formula  space group  theory  enthalpy of formation [eV atom⁻¹]
Pb2TeCl2  R-3m  r2SCAN+rVV10  -1.00